Simulation summary

Within rVV10, WMoS2Se2 (C2/m) (remark: doubtful) is found to have a conduction-band effective mass of 0.73 mₑ. Within r2SCAN, Al4PAs2Sb (I-4) is found to have a conduction-band effective mass of 0.29 mₑ. In6TeS2Se3 (Cm) was studied in HISS, where its conduction-band effective mass equals 0.15 mₑ. Within LDA, a sheet of RhTeBr (C2/m) (1 layer) is found to have a conduction-band effective mass of 0.37 mₑ. Ca2CdAsSb (Cmc21) was studied in WC, where its conduction-band effective mass equals 0.11 mₑ. Cu4Zn2SnGeSe8 (Amm2) was studied in LAK (remark: doubtful: the gap is so narrow that the bands may be inverted), where its conduction-band effective mass equals 0.07 mₑ. Within r2SCAN, Ti4Au4Al3Tl intermetallic (P-43m) is found to have a conduction-band effective mass of 0.76 mₑ. Zn5In2Te6Se2 (Cm) was studied in r2SCAN, where its conduction-band effective mass equals 0.14 mₑ. Within r2SCAN, InAl4P2Sb3 (Cm) (remark: doubtful) is found to have a conduction-band effective mass of 0.35 mₑ. Within r2SCAN, In2V2O7 (indium vanadium oxide) (C2/m) is found to have a conduction-band effective mass of 0.84 mₑ. Li12Bi3Sb (lithium bismuth antimonide) (Imm2) was studied in PBEsol, where its conduction-band effective mass equals 0.27 mₑ. Within MS-PBEl, Lu2NbVO8 (lutetium niobium vanadium oxide) (C2) is found to have a conduction-band effective mass of 2.90 mₑ. Within r2SCAN, Na4InBr5 (sodium indium bromide) (I4/m) is found to have a conduction-band effective mass of 0.44 mₑ. Mg2Cd3S3Se2 (R3m) was studied in PBEsol, where its conduction-band effective mass equals 0.14 mₑ. Within TPSS, InAl2Ga3PAs5 (Cm) is found to have a conduction-band effective mass of 0.06 mₑ. Within r2SCAN+rVV10, BaSrCuAsO (Pm) is found to have a conduction-band effective mass of 0.98 mₑ. Mg4Zn3Cd3Se8Te2 (Cm) was studied in PBEsol, where its conduction-band effective mass equals 0.11 mₑ. K2SrZn2S4 (potassium strontium zinc sulfide) (C2/m) was studied in r2SCAN+D3(BJ)-ATM, where its conduction-band effective mass equals 0.31 mₑ. CdSnGe2O6 (C2/c) was studied in HISS, where its conduction-band effective mass equals 0.88 mₑ. Within r2SCAN+D3(BJ), AsSe2 (C2/m) is found to have a conduction-band effective mass of 0.31 mₑ. Within PBEsol, Ba2AuN (barium gold nitride) (R-3m) is found to have a conduction-band effective mass of 0.20 mₑ. Sb4TeSe3Br4 (P3m1) was studied in r2SCAN, where its conduction-band effective mass equals 0.32 mₑ. Within HSE06, BeNaAgSiSe4 (I-4) is found to have a conduction-band effective mass of 0.20 mₑ. Rb2PdSSe (Imm2) was studied in PBEsol, where its conduction-band effective mass equals 0.66 mₑ.